Computed values

At the r2SCAN+rVV10 level, a 5-layer stack of MoS2 in AbA BcB CbC AcA CbC stacking (stacking written from the bottom layer up, anion sites capitalized) (remark: not checked against measurements) shows a conduction band minimum at K relative to the top vacuum level of -4.443 eV, a projected weight of the lowest-energy conduction band state on layer 1 from the bottom of 0.00 %, a projected weight of the lowest-energy conduction band state on layer 2 from the bottom of 0.00 %, a projected weight of the lowest-energy conduction band state on layer 3 from the bottom of 0.00 %, a projected weight of the lowest-energy conduction band state on layer 4 from the bottom of 100 % and a projected weight of the lowest-energy conduction band state on layer 5 from the bottom of 0.00 %.
According to r2SCAN+rVV10, a 5-layer stack of BN in Ab Ca Ac Cb Bc stacking (stacking written from the bottom layer up, anion sites capitalized) (remark: not checked against measurements) has a conduction band minimum at M relative to the top vacuum level of -1.172 eV, a projected weight of the lowest-energy conduction band state on layer 1 from the bottom of 2 %, a projected weight of the lowest-energy conduction band state on layer 2 from the bottom of 9 %, a projected weight of the lowest-energy conduction band state on layer 3 from the bottom of 26 %, a projected weight of the lowest-energy conduction band state on layer 4 from the bottom of 41 % and a projected weight of the lowest-energy conduction band state on layer 5 from the bottom of 23 %.
At the rev-vdW-DF2 with spin-orbit coupling level, a 5-layer stack of WSe2 in AbA BaB CbC BaB AbA stacking (stacking written from the bottom layer up, anion sites capitalized) (remark: not checked against measurements) shows a conduction band edge E_c at 0.56 of the Γ–K distance from the zone center, relative to the vacuum level on the upper side of -4.139 eV, a projected weight of the lowest-energy conduction band state on layer 1 from the bottom of 5 %, a projected weight of the lowest-energy conduction band state on layer 2 from the bottom of 24 %, a projected weight of the lowest-energy conduction band state on layer 3 from the bottom of 43 %, a projected weight of the lowest-energy conduction band state on layer 4 from the bottom of 24 % and a projected weight of the lowest-energy conduction band state on layer 5 from the bottom of 5 %.